DFT results

Mn5Co3 (space group No. 65) | DFT-r2SCAN | magnetic moment 1.75 μB per atom